DFT results

| Compound | Symmetry | Method | Calculated electronic band gap [eV] |
|---|---|---|---|
| SrMg5Pb2O | No. 8 | DFT (LDA) | 0.00 |
| CdMg3S3Te | R3m | HSEsol | 2.39 |